| Compound | Space group | Theory | Result |
|---|---|---|---|
| K2NiO2 | I4/mmm | r2SCAN+U | nearest neighbours (Ni–O) 1.70 Å; nearest neighbours (K–O) 2.71 Å |
| RbTlCoBr4 | P21/m | r2SCAN+U+rVV10 | nearest neighbours (Co–Br) 2.40 Å; nearest neighbours (Tl–Br) 3.31 Å; nearest neighbours (Rb–Br) 3.34 Å |
| AgIn5Te4Se4 | P-42m | r2SCAN+rVV10 | nearest neighbours (In–Se) 2.61 Å; nearest neighbours (In–Te) 2.75 Å; nearest neighbours (Ag–Te) 2.77 Å |
| CeYC2Br2 | Cm | r2SCAN+rVV10 | nearest neighbours (C–C) 1.33 Å; nearest neighbours (Y–C) 2.33 Å; nearest neighbours (Ce–C) 2.40 Å; nearest neighbours (Y–Br) 2.89 Å; nearest neighbours (Ce–Br) 2.99 Å |
| HfZrAs | Pnma | r²SCAN | nearest neighbours (Hf–As) 2.69 Å; nearest neighbours (Zr–As) 2.80 Å |
| SrCoNpO5 | C2/c | r2SCAN+U | nearest neighbours (Co–O) 1.95 Å; nearest neighbours (Np–O) 2.01 Å; nearest neighbours (Sr–O) 2.46 Å |
| Co2ScSnO6 | R3 | r2SCAN+U | nearest neighbours (Co–O) 1.95 Å; nearest neighbours (Sn–O) 2.04 Å; nearest neighbours (Sc–O) 2.05 Å |
| Ba2MgSn | Fm-3m | r²SCAN | nearest neighbours (Ba–Mg) 3.70 Å; nearest neighbours (Ba–Sn) 3.70 Å |
| Na2Ge2S5 | Cmcm | r²SCAN | nearest neighbours (Ge–S) 2.13 Å; nearest neighbours (Na–S) 2.89 Å |
| C10H12N2O3S | P-1 | r2SCAN+rVV10 | nearest neighbours (H–N) 1.03 Å; nearest neighbours (C–H) 1.08 Å; nearest neighbours (C–O) 1.23 Å; nearest neighbours (C–C) 1.38 Å; nearest neighbours (C–N) 1.39 Å; nearest neighbours (O–S) 1.43 Å |
| half-Heusler HfCoSb | F-43m | r²SCAN | nearest neighbours (Co–Sb) 2.61 Å; nearest neighbours (Hf–Co) 2.61 Å |
| Yb5CuSn3 | P63/mcm | r²SCAN | nearest neighbours (Yb–Cu) 2.87 Å; nearest neighbours (Yb–Sn) 3.16 Å |